1. BaCa$_{2}$Sn$_{4}$ in Immm, #71: r2SCAN Θ$_{D}$ (elastic) 207.4 K
2. Cu$_{4}$Rh$_{2}$NiAl$_{7}$ in C2/m, #12: PBEsol Θ$_{D}$ (elastic) 453.5 K